Computed values

When a freestanding (-111)-oriented monoclinic HfO2 (P21/c) thin film with a thickness of 6 cation layers (bare, doped with 1 Si for Hf per 44 Å² cell, dopants in the middle layers) is calculated with PBEsol on r2SCAN+rVV10 geometries (remark: not checked against measurements), the energy of solution of silicon from α-cristobalite, releasing monoclinic HfO2 is 1.895 eV per Si and the absolute change in vacuum-level offset upon doping is 0.07 eV. When a freestanding (-111)-oriented monoclinic Hf0.5Zr0.5O2 (P21/c) thin film with a thickness of 6 cation layers (Hf and Zr in alternate planes, bare, doped with 1 Si for Hf per 44 Å² cell, dopants in the middle layers) is calculated with one-shot HSE06 on r2SCAN+rVV10 orbitals and geometries (remark: not checked against measurements), the energy of solution of silicon from α-cristobalite, releasing monoclinic HfO2 is 2.218 eV per Si. When a vacuum-separated ZrO2 (101) slab containing 6 cation planes and constructed from the tetragonal structure (space group P42/nmc) (indexed on a 3.6 × 3.6 × 5.2 Å cell, bare, doped with 1 Si for Zr per 45 Å² cell, dopants in the outermost cation layer) is calculated with r2SCAN+rVV10 (remark: not checked against measurements), the energy of solution of silicon from α-cristobalite, releasing monoclinic ZrO2 is 0.755 eV per Si and the doping-induced shift of the dopant-side vacuum level relative to the far-side vacuum level is 0.80 eV.